Calculations on an O atom (bonded to 1 In, 1 Ga and 1 Zn; 3.05 Å from the defect) at interstitial H (charge -1; as H on metal; nearest metals Ga at 1.6 Å, Zn at 2.0 Å, Ga at 2.6 Å, Zn at 3.1 Å and In at 3.2 Å) in InGaZnO4 in a low-density amorphous state at 5.53 g/cm³ with r2SCAN meta-GGA (remark: such values missed their lab check; a learned potential made the glass; usually not the lowest form at this charge) yield a nuclear quadrupole coupling constant C_Q of ¹⁷O of 5.49 MHz and a quadrupole asymmetry parameter η of 0.35.